{"formula": "Fr2KCdF6", "sg": "I4/m", "case": "neutral fluorine vacancy (VF) (site 2 of 2), 30-atom simulation cell", "xc": "r²SCAN", "remark": "doubtful: a label or description may not fit the structure that was computed", "average outward breathing displacement of the defect's nearest neighbours [Å]": 0.117, "largest displacement of a host atom [Å]": 0.314}
{"formula": "HfTaFe4", "sg": "F-43m", "case": "neutral tantalum-on-iron antisite defect (TaFe), 24-atom simulation cell", "xc": "r²SCAN", "average outward breathing displacement of the defect's nearest neighbours [Å]": 0.059, "largest displacement of a host atom [Å]": 0.062}
{"formula": "La6IrO12", "sg": "R-3", "case": "neutral oxygen vacancy (VO) (next to 4 La), 38-atom simulation cell", "xc": "r²SCAN", "average outward breathing displacement of the defect's nearest neighbours [Å]": 0.184, "largest displacement of a host atom [Å]": 0.302}
{"formula": "CaLaNi4In2", "sg": "Pmm2", "case": "neutral lanthanum-on-indium antisite defect (LaIn) (site 1 of 2), 32-atom simulation cell", "xc": "r²SCAN", "average outward breathing displacement of the defect's nearest neighbours [Å]": 0.125, "largest displacement of a host atom [Å]": 0.213}
{"formula": "Ge5Si9C2", "sg": "Pmm2", "case": "neutral silicon vacancy (VSi) (site 6 of 6), 32-atom simulation cell", "xc": "r²SCAN", "average outward breathing displacement of the defect's nearest neighbours [Å]": -0.166, "largest displacement of a host atom [Å]": 0.217}
{"formula": "Nb3W3Mo2", "sg": "Immm", "case": "neutral niobium-on-tungsten antisite defect (NbW) (next to 4 Mo, 2 Nb and 2 W), 32-atom simulation cell", "xc": "r²SCAN", "average outward breathing displacement of the defect's nearest neighbours [Å]": 0.018, "largest displacement of a host atom [Å]": 0.022}
{"formula": "Hf4SnSe9Te", "sg": "Cm", "case": "neutral tin-on-hafnium antisite defect (SnHf) (site 1 of 4), 30-atom simulation cell", "xc": "r²SCAN+D3(BJ)", "average outward breathing displacement of the defect's nearest neighbours [Å]": 0.051, "largest displacement of a host atom [Å]": 0.080}
{"formula": "Hf2Nb2CN3", "sg": "P4/mmm", "case": "neutral hafnium vacancy (VHf) (next to 2 C and 4 N), 32-atom simulation cell", "xc": "r²SCAN", "average outward breathing displacement of the defect's nearest neighbours [Å]": 0.010, "largest displacement of a host atom [Å]": 0.153}
{"formula": "Sb2SeTe2", "sg": "P-1", "case": "neutral Sb-on-Te antisite (site 1 of 3), 30-atom cell", "xc": "r²SCAN+D3(BJ)", "average outward breathing displacement of the defect's nearest neighbours [Å]": -0.095, "largest displacement of a host atom [Å]": 0.182}
{"formula": "HfTiSnS6", "sg": "P3m1", "case": "neutral S vacancy (site 1 of 6), 36-atom cell", "xc": "r²SCAN+D3(BJ)", "average outward breathing displacement of the defect's nearest neighbours [Å]": -0.049, "largest displacement of a host atom [Å]": 0.127}
{"formula": "Hf2Ta2Se7Te", "sg": "Pm", "case": "neutral tantalum vacancy (VTa) (site 2 of 2), 24-atom simulation cell", "xc": "r²SCAN+D3(BJ)", "average outward breathing displacement of the defect's nearest neighbours [Å]": -0.024, "largest displacement of a host atom [Å]": 0.201}
{"formula": "NbW3S3Se5", "sg": "Pm", "case": "neutral selenium vacancy (VSe) (site 1 of 5), 24-atom simulation cell", "xc": "r²SCAN+rVV10", "average outward breathing displacement of the defect's nearest neighbours [Å]": -0.109, "largest displacement of a host atom [Å]": 0.138}
{"formula": "EuBi2O4Br", "sg": "P4/mmm", "case": "neutral europium-on-bismuth antisite defect (EuBi), 32-atom simulation cell", "xc": "GGA-PBEsol", "average outward breathing displacement of the defect's nearest neighbours [Å]": 0.047, "largest displacement of a host atom [Å]": 0.099}
{"formula": "Ta2WMoSe8", "sg": "P-6m2", "case": "neutral molybdenum-on-selenium antisite defect (MoSe) (site 2 of 4), 36-atom simulation cell", "xc": "r²SCAN+rVV10", "average outward breathing displacement of the defect's nearest neighbours [Å]": -0.285, "largest displacement of a host atom [Å]": 0.303}
{"formula": "Cs3GeF7", "sg": "P4/mbm", "case": "neutral Cs vacancy (10-fold site), 44-atom cell", "xc": "r²SCAN", "average outward breathing displacement of the defect's nearest neighbours [Å]": 0.126, "largest displacement of a host atom [Å]": 0.356}
{"formula": "Nb4WC2N3", "sg": "P-6m2", "case": "neutral tungsten vacancy (VW), 40-atom simulation cell", "xc": "r²SCAN", "average outward breathing displacement of the defect's nearest neighbours [Å]": 0.121, "largest displacement of a host atom [Å]": 0.190}
{"formula": "CdZn4Se2Te3", "sg": "Cm", "case": "neutral Zn vacancy (site 3 of 4), 30-atom cell", "xc": "GGA-PBEsol", "average outward breathing displacement of the defect's nearest neighbours [Å]": -0.225, "largest displacement of a host atom [Å]": 0.248}
{"formula": "yttrium tantalate", "sg": "Pmn2_1", "case": "neutral oxygen vacancy (VO) (3-fold site), 24-atom simulation cell", "xc": "HSE06", "average outward breathing displacement of the defect's nearest neighbours [Å]": 0.032, "largest displacement of a host atom [Å]": 0.112}
{"formula": "In5Ga2P6As", "sg": "P1", "case": "neutral indium vacancy (VIn) (site 2 of 5), 28-atom simulation cell", "xc": "r²SCAN", "average outward breathing displacement of the defect's nearest neighbours [Å]": -0.167, "largest displacement of a host atom [Å]": 0.310}
{"formula": "TiIr2Co3Al2", "sg": "P-4m2", "case": "neutral aluminum-on-cobalt antisite defect (AlCo) (8-fold site), 32-atom simulation cell", "xc": "r²SCAN", "average outward breathing displacement of the defect's nearest neighbours [Å]": 0.023, "largest displacement of a host atom [Å]": 0.035}
{"formula": "In4GaAsSb4", "sg": "R3m", "case": "neutral arsenic-on-indium antisite defect (AsIn) (site 1 of 4), 30-atom simulation cell", "xc": "r²SCAN", "average outward breathing displacement of the defect's nearest neighbours [Å]": -0.014, "largest displacement of a host atom [Å]": 0.044}
{"formula": "Mg2ZnO3", "sg": "Ama2", "case": "neutral O vacancy (site 1 of 3), 24-atom cell", "xc": "r²SCAN", "average outward breathing displacement of the defect's nearest neighbours [Å]": -0.096, "largest displacement of a host atom [Å]": 0.310}
{"formula": "Na2B2Se7", "sg": "P-1", "case": "neutral boron vacancy (VB), 44-atom simulation cell", "xc": "HSE06", "average outward breathing displacement of the defect's nearest neighbours [Å]": -0.108, "largest displacement of a host atom [Å]": 1.302}
{"formula": "Sc2RhIn8", "sg": "P4/mmm", "case": "neutral In vacancy (site 1 of 3), 33-atom cell", "xc": "GGA-PBEsol", "average outward breathing displacement of the defect's nearest neighbours [Å]": -0.047, "largest displacement of a host atom [Å]": 0.146}
{"formula": "Ba4SbTe2Br", "sg": "I4/mmm", "case": "neutral antimony-on-tellurium antisite defect (SbTe), 40-atom simulation cell", "xc": "r²SCAN", "average outward breathing displacement of the defect's nearest neighbours [Å]": -0.057, "largest displacement of a host atom [Å]": 0.067}
{"formula": "Hf6PtTe2", "sg": "P31m", "case": "neutral tellurium-on-hafnium antisite defect (TeHf) (11-fold site), 27-atom simulation cell", "xc": "r²SCAN", "average outward breathing displacement of the defect's nearest neighbours [Å]": 0.026, "largest displacement of a host atom [Å]": 0.358}
{"formula": "Ni9ZnGa2", "sg": "P4/mmm", "case": "neutral gallium-on-nickel antisite defect (GaNi) (site 3 of 4), 48-atom simulation cell", "xc": "r²SCAN", "average outward breathing displacement of the defect's nearest neighbours [Å]": 0.025, "largest displacement of a host atom [Å]": 0.108}
{"formula": "Zr4AlC2Sb", "sg": "P-6m2", "case": "neutral antimony vacancy (VSb), 32-atom simulation cell", "xc": "r²SCAN", "average outward breathing displacement of the defect's nearest neighbours [Å]": -0.011, "largest displacement of a host atom [Å]": 0.064}
{"formula": "TaNb7", "sg": "I4/mmm", "case": "neutral tantalum-on-niobium antisite defect (TaNb) (site 1 of 3), 32-atom simulation cell", "xc": "r²SCAN", "average outward breathing displacement of the defect's nearest neighbours [Å]": 0.005, "largest displacement of a host atom [Å]": 0.021}
{"formula": "La2CoNiN", "sg": "P4/mmm", "case": "neutral Ni vacancy, 30-atom cell", "xc": "r²SCAN", "average outward breathing displacement of the defect's nearest neighbours [Å]": 0.042, "largest displacement of a host atom [Å]": 0.135}
{"formula": "CsKAgSb", "sg": "P2_1/m", "case": "neutral silver-on-potassium antisite defect (AgK), 32-atom simulation cell", "xc": "r²SCAN", "average outward breathing displacement of the defect's nearest neighbours [Å]": -0.131, "largest displacement of a host atom [Å]": 0.657}
{"formula": "Ca2Au3Zn4Al", "sg": "P-4m2", "case": "neutral aluminum-on-gold antisite defect (AlAu) (8-fold site), 30-atom simulation cell", "xc": "r²SCAN", "average outward breathing displacement of the defect's nearest neighbours [Å]": -0.004, "largest displacement of a host atom [Å]": 0.049}